DFT results

At the LAK on r²SCAN geometries level, an H atom (neighbours Ga at 1.67 Å (which has 4 O), In at 2.34 Å (5 O); nearest O at 2.46 and 2.48 Å) at interstitial H (charge -1; as H on metal; nearest metals Ga at 1.7 Å, In at 2.3 Å, Ga at 2.5 Å, Ga at 2.6 Å and Zn at 3.1 Å) in a-InGaZnO4 model prepared by cooling at 270 K/ps (remark: such values missed their lab check, which had only other elements; a learned potential made the glass; usually not the lowest form at this charge) shows a quadrupolar coupling C_Q(²H) of 0.062 MHz and an asymmetry parameter of the nuclear quadrupole interaction of 0.20.